Calculated properties

Calculations on monoclinic Ni8P2Pt (Cm) with DFT (r2SCAN) yield a plasma frequency of 2.62 eV, a rms Fermi velocity of 1.99 ×10⁵ m/s, a resistivity times mean free path of 15.3 ×10⁻¹⁶ Ω m², a lowest plasma frequency of 2.09 eV, a highest plasma frequency of 3.36 eV and a resistivity times mean free path along best axis of 9.65 ×10⁻¹⁶ Ω m². With r2SCAN+rVV10, we obtain for LaMgInBi3 (P21/m) a plasma frequency of 3.26 eV, a rms Fermi velocity of 7.18 ×10⁵ m/s, a resistivity times mean free path of 36.6 ×10⁻¹⁶ Ω m², a lowest plasma frequency of 1.33 eV, a highest plasma frequency of 5.07 eV and a resistivity times mean free path along best axis of 17.1 ×10⁻¹⁶ Ω m². With DFT (r2SCAN), we obtain for orthorhombic AuInPd14 (Amm2) a plasma frequency of 4.14 eV, a rms Fermi velocity of 2.99 ×10⁵ m/s, a resistivity times mean free path of 10.7 ×10⁻¹⁶ Ω m², a lowest plasma frequency of 3.26 eV, a highest plasma frequency of 4.69 eV and a resistivity times mean free path along best axis of 8.50 ×10⁻¹⁶ Ω m². Calculations on BaSrCu2P2 (P-3m1) with DFT (r2SCAN) yield a plasma frequency of 1.29 eV, a rms Fermi velocity of 3.43 ×10⁵ m/s, a resistivity times mean free path of 112 ×10⁻¹⁶ Ω m², a lowest plasma frequency of 0.66 eV, a highest plasma frequency of 1.50 eV and a resistivity times mean free path along best axis of 86.1 ×10⁻¹⁶ Ω m². With DFT (r2SCAN), we obtain for cubic Al4Ca3Pt4 (I-43m) a plasma frequency of 3.76 eV, a rms Fermi velocity of 5.19 ×10⁵ m/s and a resistivity times mean free path of 19.0 ×10⁻¹⁶ Ω m². With DFT (r2SCAN), we obtain for monoclinic Ag5Ga6Mg (C2/m) a plasma frequency of 7.85 eV, a rms Fermi velocity of 11.5 ×10⁵ m/s, a resistivity times mean free path of 9.60 ×10⁻¹⁶ Ω m², a lowest plasma frequency of 6.54 eV, a highest plasma frequency of 8.72 eV and a resistivity times mean free path along best axis of 8.01 ×10⁻¹⁶ Ω m². With DFT (r2SCAN), we obtain for orthorhombic CoMo5V6 (Immm) a plasma frequency of 5.10 eV, a rms Fermi velocity of 4.80 ×10⁵ m/s, a resistivity times mean free path of 9.86 ×10⁻¹⁶ Ω m², a lowest plasma frequency of 4.82 eV, a highest plasma frequency of 5.56 eV and a resistivity times mean free path along best axis of 8.75 ×10⁻¹⁶ Ω m². With DFT (r2SCAN), we obtain for monoclinic C3Ti4 (C2/m) a plasma frequency of 3.18 eV, a rms Fermi velocity of 3.48 ×10⁵ m/s, a resistivity times mean free path of 17.8 ×10⁻¹⁶ Ω m², a lowest plasma frequency of 2.77 eV, a highest plasma frequency of 3.57 eV and a resistivity times mean free path along best axis of 14.2 ×10⁻¹⁶ Ω m². Calculations on Ti5CN4 (R-3m) with DFT (r2SCAN) yield a plasma frequency of 6.33 eV, a rms Fermi velocity of 6.26 ×10⁵ m/s, a resistivity times mean free path of 8.06 ×10⁻¹⁶ Ω m², a lowest plasma frequency of 6.03 eV, a highest plasma frequency of 6.47 eV and a resistivity times mean free path along best axis of 7.71 ×10⁻¹⁶ Ω m². With DFT (r2SCAN), we obtain for monoclinic Cr3Se6Tl2 (C2/m) a plasma frequency of 1.84 eV, a rms Fermi velocity of 3.21 ×10⁵ m/s, a resistivity times mean free path of 55.7 ×10⁻¹⁶ Ω m², a lowest plasma frequency of 1.69 eV, a highest plasma frequency of 1.96 eV and a resistivity times mean free path along best axis of 49.1 ×10⁻¹⁶ Ω m². Calculations on monoclinic MnNp2Rb2Te6 (C2/m) with r2SCAN+rVV10 yield a plasma frequency of 0.99 eV, a rms Fermi velocity of 1.48 ×10⁵ m/s, a resistivity times mean free path of 86.4 ×10⁻¹⁶ Ω m², a lowest plasma frequency of 0.16 eV, a highest plasma frequency of 1.31 eV and a resistivity times mean free path along best axis of 52.6 ×10⁻¹⁶ Ω m². With DFT (r2SCAN), we obtain for orthorhombic Ir3Rh3Ti2 (Pmmm) a plasma frequency of 5.76 eV, a rms Fermi velocity of 5.04 ×10⁵ m/s, a resistivity times mean free path of 8.22 ×10⁻¹⁶ Ω m², a lowest plasma frequency of 5.62 eV, a highest plasma frequency of 5.92 eV and a resistivity times mean free path along best axis of 7.93 ×10⁻¹⁶ Ω m².